Computed values

ωB97M-V/C-PCM//B3LYP-D4 run on bond-breaking attack of two HF on the Si–Si bond of the Si model cluster Si(SiH3)(OH)2-SiH3 in water, associative mechanism, 3 additional explicit waters, preformed etchant complex at 1 mol/L (remark: this method missed its lab check) finished: complexation free energy at 25 °C (reactant complex minus separated reactants) = 33.6 kJ mol⁻¹, Gibbs energy change at 25 °C on going from the separated reactants to transition state 1 (Si-F formation accompanied by 3 H transfers) = 72.2 kJ mol⁻¹, relative Gibbs energy of the intermediate adduct (25 °C, separated reactants taken as zero) = 51.7 kJ mol⁻¹, ΔG(TS2) vs. separated reactants (Si–Si cleavage, 3 H transfers, 25 °C) = 85.1 kJ mol⁻¹, Gibbs free energy of the product complex relative to the separated reactants at 25 °C = -111.1 kJ mol⁻¹
PBEsol (partly with r²SCAN force constants) + T-matrix and Boltzmann transport run on 4H-silicon carbide, Fe interstitial defect (Fe_i), 4H polytype, -2 charge state, free-carrier scattering neglected, directionally averaged (remark: the same calculation in r2SCAN missed its lab check on dopants that give free carriers; the defect's scattering is probably a little low; rough, as it's largely extrapolated to long waves; from a small supercell, whose images affect the defect strongly) finished: k_L (300 K, defect conc. 1e21 cm⁻³) = 72.5 W m⁻¹ K⁻¹